TaIrCo4 intermetallic (No. 216) | DFT-LDA (remark: doubtful) | B_0: 289 GPa
Mn2Co3GaS8 (R-3m) | MACE-MPA-0 (machine-learned potential) (remark: not the ground state; without LO-TO splitting) | highest Γ-point phonon frequency: 280 cm⁻¹